{"formula": "Pd3Al", "sg": "I4/mcm", "xc": "r²SCAN", "bulk elastic modulus [GPa]": 175}
{"formula": "TiAg3", "sg": "P4/nmm", "xc": "r²SCAN", "bulk elastic modulus [GPa]": 108}
{"formula": "Zr2NbAl2", "sg": "P4/mbm", "xc": "r²SCAN", "bulk elastic modulus [GPa]": 116}
{"formula": "NbCrNi6", "sg": "Pmm2", "xc": "r²SCAN", "bulk elastic modulus [GPa]": 212}
{"formula": "CrTiVS4", "sg": "Cm", "xc": "r²SCAN", "bulk elastic modulus [GPa]": 77}
{"formula": "Ba8Pt3Cu", "sg": "R-3m", "xc": "r²SCAN+rVV10", "bulk elastic modulus [GPa]": 14}
{"formula": "La2Pd3AlSi4", "sg": "P-4m2", "xc": "r²SCAN", "bulk elastic modulus [GPa]": 121}
{"formula": "Mo4Cr", "sg": "I4/m", "xc": "r²SCAN", "bulk elastic modulus [GPa]": 225}